Calculated properties

Cr23C6 (Fm-3m, no. 225), Lu-for-Cr substitution (3-fold site), site fraction 1/23 | hybrid DFT (HSE06) | density of states within about 0.4 eV of the Fermi energy: 0.404 states/eV per atom
Y3Ru2Zn (P4/mmm), (101) surface, 12.9 Å film | hybrid DFT (HSE06) | calculated Eg: 0.00 eV